* hexagonal La2O3 (P-3m1, trigonal), La-site Y, charge +1, spin 1/2, about C1 symmetry, nucleus: Y with 7 O at 2.19 to 2.92 Å, part of the defect, 2.92 Å from the atom with the most spin: PBEsol on HSE06 geometries spin density integrated over the atom's Voronoi cell -0.004 electrons